Within HSE06@PBE, Te2MoO9 in P-3m1, #164 (at a pressure of 9 GPa) is found to have a computed minimum direct energy gap of 2.948 eV.